Computed values

a free-standing (001) film of 6 cation layers cut from polar orthorhombic (Pca21) HfO2, polar axis c, with 2 NH3 taken up on each face per 26 Å² cell, faces named by its polarization as cut by r²SCAN+rVV10 (remark: not checked against measurements; the film left that phase as it relaxed, and what it became depends on the search) => mean bond length of NH3 bound to 1 cation (at the polarization's negative face) 2.32 Å, mean Bader charge of NH3 bound to 1 cation (at the polarization's negative face) 0.05 e, mean bond length of O bound to 2 cations (at the polarization's negative face) 2.03 Å, mean Bader charge of O bound to 2 cations (at the polarization's negative face) -1.29 e, mean bond length of O bound to 4 cations (at the polarization's negative face) 2.19 Å, mean Bader charge of O bound to 4 cations (at the polarization's negative face) -1.35 e
free-standing ZrO2 slab (parent phase: polar orthorhombic Pca21, orientation: (001), cation layers: 6), polar axis c, with 1 NH3 taken up on each face per 27 Å² cell, faces named by its polarization as cut by r²SCAN+rVV10 (remark: not checked against measurements; the film left that phase as it relaxed, and what it became depends on the search) => mean bond length of NH3 bound to 1 cation (at the polarization's positive face) 2.36 Å, mean Bader charge of NH3 bound to 1 cation (at the polarization's positive face) 0.07 e, mean bond length of O bound to 2 cations (at the polarization's positive face) 1.99 Å, mean Bader charge of O bound to 2 cations (at the polarization's positive face) -1.25 e, mean bond length of O bound to 4 cations (at the polarization's positive face) 2.22 Å, mean Bader charge of O bound to 4 cations (at the polarization's positive face) -1.38 e